Simulation summary

r2SCAN+rVV10 on rev-vdW-DF2 geometries gives an ordered monolayer of the carboxylic acid C7H5F9O2 (R-COOH → RCOO* + ½ H2, R = 1H,1H,2H,2H-perfluorohexyl) on bare Ni(111) (remark: this kind of calculation missed its lab check) a coverage Γ of lowest E per molecule (tested at 2.4, 2.75 and 3.21) of 2.40 molecules/nm².

r2SCAN+rVV10 on rev-vdW-DF2 geometries predicts that an ordered monolayer of the aminosilane C16H34F3NSi (O-H* + R-SiMe2(NMe2) → O-SiMe2R* + HNMe2, R = 12,12,12-trifluorododecyl) on 4H-SiC(0001), with one OH on each top Si atom (remark: this kind of calculation missed its lab check; on the hexagonally stacked one of this polytype's two terraces; at one density or more, the reference surface relaxed to a lower form) has a coverage Γ of lowest E per molecule (tested at 2.04, 2.44 and 3.05) of 2.04 molecules/nm².

BEEF-vdW on rev-vdW-DF2 geometries gives an ordered monolayer of the phosphonic acid C18H39O3P (R-PO(OH)2 → RPO3* + H2, R = octadecyl) on bare Rh(111) (remark: this kind of calculation missed its lab check) a coverage Γ of lowest E per molecule (tested at 3.22, 4.02 and 4.6) of 4.02 molecules/nm².

BEEF-vdW on rev-vdW-DF2 geometries gives an ordered monolayer of the carboxylic acid C7H5F9O2 (R-COOH → RCOO* + ½ H2, R = 1H,1H,2H,2H-perfluorohexyl) on bare Ta(110) (remark: this kind of calculation missed its lab check; at one density or more, a carboxylate has bent over, and binds through its carbon too) a coverage Γ of lowest E per molecule (tested at 2.61, 3.26 and 3.72) of 3.26 molecules/nm².

optB88-vdW on rev-vdW-DF2 geometries predicts that an ordered monolayer of the amine C4H11N (R-NH2 → RNH2*, R = butyl) on uncoated rutile-phase SnO2(110) (remark: this kind of calculation missed its lab check; sensitive to the slab's thickness; at one density or more, not every molecule is bonded to the surface) has a coverage Γ of lowest E per molecule (tested at 2.33, 3.11 and 4.66) of 2.33 molecules/nm².

optB88-vdW on rev-vdW-DF2 geometries gives an ordered monolayer of the carboxylic acid C12H22O2 (R-COOH → RCOO* + ½ H2, R = undec-10-enyl) on clean Al(111) (remark: this kind of calculation missed its lab check) a coverage Γ of lowest E per molecule (tested at 3.63, 4.15 and 4.84) of 4.15 molecules/nm².

optB88-vdW on rev-vdW-DF2 geometries gives an ordered monolayer of the carboxylic acid C13H23F3O2 (R-COOH → RCOO* + ½ H2, R = 12,12,12-trifluorododecyl) on uncoated TiN(100) substrate (remark: this kind of calculation missed its lab check) a coverage Γ of lowest E per molecule (tested at 3.2, 3.74 and 4.48) of 4.48 molecules/nm².

optB88-vdW on rev-vdW-DF2 geometries gives an ordered monolayer of the thiol C8H18S (R-SH → RS* + ½ H2, R = octyl) on clean Cu(110) (remark: this kind of calculation missed its lab check; without the metal adatoms that real thiolates bind) a coverage Γ of lowest E per molecule (tested at 3.72, 4.46 and 5.58) of 5.58 molecules/nm².

r2SCAN+rVV10 on rev-vdW-DF2 geometries gives an ordered monolayer of the alcohol C10H5F17O (R-OH → RO* + H*, R = 1H,1H,2H,2H-perfluorodecyl, H* on a surface anion) on clean wz-ZnO(10-10) surface (remark: this kind of calculation missed its lab check; at one density or more, protons moved, so the layer isn't quite the equation's product) a coverage Γ of lowest E per molecule (tested at 1.99, 2.39 and 2.98) of 1.99 molecules/nm².

optB88-vdW on rev-vdW-DF2 geometries predicts that an ordered monolayer of the phosphonic acid C12H27O3P (R-PO(OH)2 → RPO3H* + ½ H2, R = dodecyl) on clean Pd(111) (remark: this kind of calculation missed its lab check; r2SCAN+rVV10's magnetism here may be an artefact; at one density or more, without spin, though the layer may be magnetic) has a coverage Γ of lowest E per molecule (tested at 3.81, 4.36 and 5.09) of 3.81 molecules/nm².

optB88-vdW on rev-vdW-DF2 geometries gives an ordered monolayer of the phosphonic acid C10H6F17O3P (R-PO(OH)2 → RPO3H* + H*, R = 1H,1H,2H,2H-perfluorodecyl, H* on a surface anion) on bare hexagonal La2O3(0001) (remark: this kind of calculation missed its lab check; at one density or more, protons moved, so the layer isn't quite the equation's product; at one density or more, includes a rearrangement of the surface) a coverage Γ of lowest E per molecule (tested at 2.49, 2.99 and 3.74) of 2.99 molecules/nm².

rev-vdW-DF2 predicts that an ordered monolayer of the phosphonic acid C2H7O3P (R-PO(OH)2 → RPO3H* + H*, R = ethyl, H* on a surface anion) on bare AlN(10-10) (remark: this kind of calculation missed its lab check; at one density or more, protons moved, so the layer isn't quite the equation's product; at one density or more, the molecules pull a cation off the surface, and may etch it) has a coverage Γ of lowest E per molecule (tested at 2.59, 3.24 and 4.32) of 3.24 molecules/nm².

optB88-vdW on rev-vdW-DF2 geometries predicts that an ordered monolayer of the alcohol C12H26O (R-OH → RO* + H*, R = dodecyl, H* on a surface anion) on bare tetragonal SrTiO3(001), SrO-ended (remark: this kind of calculation missed its lab check) has a surface coverage giving the lowest energy per molecule, out of 3.3 and 4.95 of 3.30 molecules/nm².

r2SCAN+rVV10 on rev-vdW-DF2 geometries predicts that an ordered monolayer of the amine C4H11N (R-NH2 → RNH2*, R = butyl) on uncovered β-Mo2N (001) surface (remark: this kind of calculation missed its lab check; r2SCAN+rVV10's magnetism here may be an artefact) has a surface coverage giving the lowest energy per molecule, out of 3.69 and 5.54 of 3.69 molecules/nm².

rev-vdW-DF2 predicts that an ordered monolayer of the alcohol C10H5F17O (R-OH → RO* + ½ H2, R = 1H,1H,2H,2H-perfluorodecyl) on clean Co(0001) (remark: this kind of calculation missed its lab check) has a coverage Γ of lowest E per molecule (tested at 2.72, 3.17 and 3.81) of 3.17 molecules/nm².

BEEF-vdW on rev-vdW-DF2 geometries predicts that an ordered monolayer of the phosphonic acid C6H2F5O3P (R-PO(OH)2 → RPO3H* + ½ H2, R = pentafluorophenyl) on clean Ru(0001) (remark: this kind of calculation missed its lab check) has a coverage Γ of lowest E per molecule (tested at 2.65, 3.17 and 3.97) of 3.97 molecules/nm².